Computed values

r²SCAN+D3(BJ) run on CuAlSe2 (P42/m), (101) surface, 8.3 Å film finished: surface energy = 0.5 J/m2